Calculated properties

## Ca₃AsCl₃ in No. 221
DFT-HSE06 results
theoretical band gap: 2.73 eV

## PbAl(OH)₂F₃ in No. 2
DD-r²SCANH with spin-orbit coupling results
theoretical band gap: 7.28 eV